Simulation summary

TaRuRhAl (P4mm, No. 99) by GGA-PBEsol -> V/N 14.4 Å^3/atom
CdZnO$_2$ (R3m, No. 160) by PET-OMAD-S (machine-learned potential) -> V/N 13.8 Å^3/atom